Calculated properties

According to optB88-vdW, C8H12O4 (P-1, triclinic) (pressurized to 4 GPa) has an electron effective mass of 3.44 m_e.

At the r2SCAN meta-GGA level, Ag3PS4 (Pmn21) (-1.2% uniaxial strain along [010]) shows an electron effective mass of 0.24 m_e.

According to r2SCAN meta-GGA, Rb3ReO4 (Imm2) has an electron effective mass of 2.18 m_e.

At the HSE06+D3 level, C8H6Br2N2 (Pca2_1, orthorhombic) shows an electron effective mass of 1.78 m_e.

According to DFT (PBEsol), antiperovskite Li3SeH has an electron effective mass of 0.36 m_e.

At the r2SCAN meta-GGA level, Li4LuSc3Te8 (C2/m, monoclinic) shows an electron effective mass of 0.42 m_e.

According to r²SCAN+D3(BJ), CS2 (Cmce, orthorhombic) (pressurized to 1 GPa) (remark: doubtful: two programs disagree under rev-vdW-DF2) has an electron effective mass of 0.83 m_e.

According to rev-vdW-DF2, C12H6N2O2S2 (P2_1/c, monoclinic) (remark: doubtful) has an electron effective mass of 2.94 m_e.

According to HSE06+D3(BJ), C9H5N (P-1) (remark: doubtful) has an electron effective mass of 1.95 m_e.

At the mBJ+SOC level, Rb3PoF (Pm-3m, cubic) shows an electron effective mass of 0.30 m_e.

At the DFT (PBEsol) level, BaTiO3 (Amm2, orthorhombic) shows an electron effective mass of 0.68 m_e. In experiments on BaTiO3 (phase not stated), the electron mass is 10 m_e (smallest effective mass, slightly oxygen-deficient).

At the OFR2 level, Mg2Hg2ZnTe5 (R3m) (R3m order with 12% unlike pairs) shows an electron effective mass of 0.05 m_e.